Formula & Symmetry & Theory & V/N [Å^3/atom] \\
\hline
Ag4Pd2GaAl & P-6m2 & DFT-r2SCAN & 17 \\